Calculated properties

Hf6Te7Se5 (No. 6) by LDA (remark: doubtful: it includes the strain energy of another functional's geometry) => energy of mixing from HfSe2 and HfTe2 in the R-3m structure 10.88 meV/atom